Task: estimate the BEEF-vdW result for tetragonal CuAu$_2$Ti in P4/mmm, no. 123.
Answer: density of states within about 0.2 eV of the Fermi energy 0.592 states/eV per atom, mean Fermi velocity ⟨v$_F$⟩ 4.605 10⁵ m/s, spin polarization near the Fermi level 16.77 % and maximum site-projected spin moment 0.586 μB

Q: What does BEEF-vdW give for the (10-10) surface of trigonal In$_2$AuNi in P-3m1, no. 164 (film thickness 14.4 Å)?
A: The density of states within about 0.2 eV of the Fermi energy is 0.429 states/eV per atom.

Q: What does r2SCAN meta-GGA give for the (100) surface of tetragonal HgNaRb$_2$F$_6$ in I4/m, no. 87 (film thickness 6.1 Å)?
A: The density of states within about 0.2 eV of the Fermi energy is 1.103 states/eV per atom.

Q: What does HISS give for the (100) surface of tetragonal CoMgGe in P4/nmm, no. 129 (film thickness 9.6 Å)?
A: The density of states within about 0.2 eV of the Fermi energy is 0.429 states/eV per atom.